Calculated properties

r2SCAN meta-GGA run on YNiAs (space group Cmcm) finished: density of states within about 0.4 eV of the Fermi energy = 0.415 states/eV per atom